DFT results

r2SCAN+DMFT at 600 K with a fixed double counting, paramagnetic, with an assumed rate for phonons run on Fe8Al2Si (space group C2/m) finished: DMFT resistivity at 600 K = 155 μΩ-cm, paramagnetic DMFT Seebeck coefficient at 600 K = -10 uV/K